Computed values

With DFT-LDA, we obtain for Ti-substituted Pca2₁ Hf$_{0.5}$Zr$_{0.5}$O$_2$, 6.25% of cation sites (Hf$_{15}$Zr$_{15}$Ti$_2$O$_{64}$ SQS (one configuration), (111) film, in-plane strain -3% biaxial, single domain, long axis labelled 1, polarization axis labelled 3 with its sense taken from the fluorite parent) (remark: not checked against measurements) a piezoelectric modulus e$_{33}$ of -2.56 C m⁻², a piezoelectric modulus e$_{31}$ of -1.02 C m⁻², a piezoelectric modulus e$_{32}$ of -1.94 C m⁻², a piezoelectric modulus e$_{15}$ of -0.13 C m⁻² and a piezoelectric modulus e$_{24}$ of 0.88 C m⁻².

Calculations on gaseous MoCp(OH)2 (name: (cyclopentadienyl)dihydroxomolybdenum) with ωB97X-D3(BJ) (remark: a ground state's spin is unsure) yield a minimum Hirshfeld N$_α$ − N$_β$ for one hydroxo ligand of 0.06 and a highest Hirshfeld spin population of any OH ligand of 0.07.

With CCSD(T)//PBE0-D3(BJ), we obtain for the gas-phase reaction In(NMe2)3 → InH(NMe2)2 + MeN=CH2 (remark: not checked against measurements) an enthalpy of activation, ΔH‡, at T = 298 K for one step of 160.6 kJ mol⁻¹.

Calculations on gaseous AuCl(NH3) (name: amminechlorogold) with CCSD(T)//ωB97X-D3(BJ) (remark: not checked against measurements) yield an IE_v of 9.23 eV, an adiabatic ionization energy of 9.17 eV, a vertical first electron affinity of 0.42 eV, an adiabatic electron affinity for forming the anion as weakly bound fragments of 0.42 eV and an anion VDE (anion is a weakly bound complex of fragments) of 2.64 eV.